According to GGA-PBEsol, MoTiZrHfSi₈ (P2, monoclinic) has a DOS near EF (about ±0.4 eV) of 0.332 states/eV per atom.

At the GGA-PBE level, MnCoBa₂O₅ (P4/mmm, tetragonal) shows a maximum local spin moment of 3.452 Bohr magnetons.

According to PBE+D3, the vacancy-ordered double perovskite SnCs₂Cl₆ (111) surface (Fm3̄m, cubic) (11.9 Å film) has an ionization potential of 6.69 eV.

At the MS2 level, a neutral Si monovacancy (next to 1 Ge and 3 Si) in Si₇Ge (P4̄3m, cubic) (32-atom cell, Ge-rich) (remark: doubtful: it includes the strain energy of another functional's geometry) shows a defect formation enthalpy ΔHf of 4.25 eV.